Nb2PdSi2 (Immm) was studied in WC, where its mean density of states in a window of roughly ±0.2 eV centred on EF equals 0.341 states/eV per atom.